Calculations on CH₃C(CH₂)CH₃ on the mixed aluminum/rhodium-terminated RhAl (110) surface with r2SCAN+rVV10//rev-vdW-DF2 (remark: the same calculation in rev-vdW-DF2 missed its lab check on binding energies) yield an adsorption free energy in the harmonic approximation at 200 °C and 10 Pa of 0.21 eV, an adsorption free energy in the harmonic approximation at 300 °C and 10 Pa of 0.47 eV and an adsorption free energy in the harmonic approximation at 400 °C and 10 Pa of 0.73 eV.

Calculations on CH₂CHCCH on the silicon-terminated IrSi(011) surface, Miller index referred to axes b < a < c with rev-vdW-DF2 (remark: this method missed its lab check on binding energies) yield an adsorption free energy in the harmonic approximation at 200 °C and 10 Pa of -1.31 eV, an adsorption free energy in the harmonic approximation at 300 °C and 10 Pa of -0.99 eV and an adsorption free energy in the harmonic approximation at 400 °C and 10 Pa of -0.68 eV.

Calculations on dmbd adsorbed on Al-terminated RuAl(100) (dmbd: 2,3-dimethylbutadiene) with rev-vdW-DF2 (remark: this method missed its lab check on binding energies) yield an adsorption free energy in the harmonic approximation at 200 °C and 10 Pa of -0.65 eV, an adsorption free energy in the harmonic approximation at 300 °C and 10 Pa of -0.37 eV and an adsorption free energy in the harmonic approximation at 400 °C and 10 Pa of -0.09 eV.

With RPBE//rev-vdW-DF2, we obtain for CH3CCH adsorbed on Al/Ni-terminated NiAl(110) (remark: the same calculation in rev-vdW-DF2 missed its lab check on binding energies) an adsorption free energy in the harmonic approximation at 200 °C and 10 Pa of 0.16 eV, an adsorption free energy in the harmonic approximation at 300 °C and 10 Pa of 0.43 eV and an adsorption free energy in the harmonic approximation at 400 °C and 10 Pa of 0.69 eV.

With optB88-vdW//rev-vdW-DF2, we obtain for C₂H₂ surface species on a Mo₅Si₃(110) slab with silicon termination (remark: the same calculation in rev-vdW-DF2 missed its lab check on binding energies) an adsorption free energy in the harmonic approximation at 200 °C and 10 Pa of -1.35 eV, an adsorption free energy in the harmonic approximation at 300 °C and 10 Pa of -1.08 eV and an adsorption free energy in the harmonic approximation at 400 °C and 10 Pa of -0.82 eV.

Calculations on CH₃I surface species on an MoSi₂(112) slab (tetragonal, Si-terminated) with rev-vdW-DF2 (remark: this method missed its lab check on binding energies) yield an adsorption free energy in the harmonic approximation at 200 °C and 10 Pa of 0.56 eV, an adsorption free energy in the harmonic approximation at 300 °C and 10 Pa of 0.77 eV and an adsorption free energy in the harmonic approximation at 400 °C and 10 Pa of 0.98 eV.

Calculations on CH₃CCH/RuSi(110) (CsCl-type, Ru/Si-terminated) with optB88-vdW//rev-vdW-DF2 (remark: the same calculation in rev-vdW-DF2 missed its lab check on binding energies) yield an adsorption free energy in the harmonic approximation at 200 °C and 10 Pa of -0.36 eV, an adsorption free energy in the harmonic approximation at 300 °C and 10 Pa of -0.09 eV and an adsorption free energy in the harmonic approximation at 400 °C and 10 Pa of 0.18 eV.

With r2SCAN+rVV10//rev-vdW-DF2, we obtain for CH₃NCH₂ on the (111) surface of molybdenum (remark: the same calculation in rev-vdW-DF2 missed its lab check on binding energies) an adsorption free energy in the harmonic approximation at 200 °C and 10 Pa of -1.27 eV, an adsorption free energy in the harmonic approximation at 300 °C and 10 Pa of -1.01 eV and an adsorption free energy in the harmonic approximation at 400 °C and 10 Pa of -0.74 eV.

With rev-vdW-DF2, we obtain for SiFI₃ surface species on a Mo₃Si(110) slab with silicon termination (remark: this method missed its lab check on binding energies; some starts fell apart, so it may be short-lived) an adsorption free energy in the harmonic approximation at 200 °C and 10 Pa of -1.00 eV, an adsorption free energy in the harmonic approximation at 300 °C and 10 Pa of -0.73 eV and an adsorption free energy in the harmonic approximation at 400 °C and 10 Pa of -0.46 eV.

With r2SCAN+rVV10//rev-vdW-DF2, we obtain for Al(CH3)Cl2 adsorbed on Al-terminated Al3Ta(110) (remark: the same calculation in rev-vdW-DF2 missed its lab check on binding energies) an adsorption free energy in the harmonic approximation at 200 °C and 10 Pa of -0.84 eV, an adsorption free energy in the harmonic approximation at 300 °C and 10 Pa of -0.57 eV and an adsorption free energy in the harmonic approximation at 400 °C and 10 Pa of -0.31 eV.

With optB88-vdW//rev-vdW-DF2, we obtain for CH3CH2CH3 adsorbed on Si-terminated tetragonal WSi2(112) (remark: the same calculation in rev-vdW-DF2 missed its lab check on binding energies) an adsorption free energy in the harmonic approximation at 200 °C and 10 Pa of 0.67 eV, an adsorption free energy in the harmonic approximation at 300 °C and 10 Pa of 0.88 eV and an adsorption free energy in the harmonic approximation at 400 °C and 10 Pa of 1.08 eV.

With optB88-vdW//rev-vdW-DF2, we obtain for SiF₃N(CH₃)₂ on Ni-terminated δ-Ni₂Si(100), axes b < a < c (remark: the same calculation in rev-vdW-DF2 missed its lab check on binding energies) an adsorption free energy in the harmonic approximation at 200 °C and 10 Pa of 0.23 eV, an adsorption free energy in the harmonic approximation at 300 °C and 10 Pa of 0.51 eV and an adsorption free energy in the harmonic approximation at 400 °C and 10 Pa of 0.79 eV.

Calculations on EtCpH on Ru(10-15) (EtCpH: 1-ethylcyclopentadiene) with rev-vdW-DF2 (remark: this method missed its lab check on binding energies) yield an adsorption free energy in the harmonic approximation at 200 °C and 10 Pa of -1.63 eV, an adsorption free energy in the harmonic approximation at 300 °C and 10 Pa of -1.34 eV and an adsorption free energy in the harmonic approximation at 400 °C and 10 Pa of -1.05 eV.

Calculations on AlH₂Cl surface species on an Al₃Ti(110) slab with aluminum termination with optB88-vdW//rev-vdW-DF2 (remark: the same calculation in rev-vdW-DF2 missed its lab check on binding energies) yield an adsorption free energy in the harmonic approximation at 200 °C and 10 Pa of -0.55 eV, an adsorption free energy in the harmonic approximation at 300 °C and 10 Pa of -0.29 eV and an adsorption free energy in the harmonic approximation at 400 °C and 10 Pa of -0.03 eV.

With r2SCAN+rVV10//rev-vdW-DF2, we obtain for a CH₃I adsorbate on γ-phase TiAl(110) with Al termination (remark: the same calculation in rev-vdW-DF2 missed its lab check on binding energies; the slab's lower magnetic state isn't used) an adsorption free energy in the harmonic approximation at 200 °C and 10 Pa of 0.64 eV, an adsorption free energy in the harmonic approximation at 300 °C and 10 Pa of 0.86 eV and an adsorption free energy in the harmonic approximation at 400 °C and 10 Pa of 1.07 eV.

Calculations on NH₃ adsorbed on the (131) surface of C54-phase TiSi₂ with mixed Si/Ti termination (lattice parameters a < b < c) with rev-vdW-DF2 (remark: this method missed its lab check on binding energies) yield an adsorption free energy in the harmonic approximation at 200 °C and 10 Pa of -0.36 eV, an adsorption free energy in the harmonic approximation at 300 °C and 10 Pa of -0.16 eV and an adsorption free energy in the harmonic approximation at 400 °C and 10 Pa of 0.05 eV.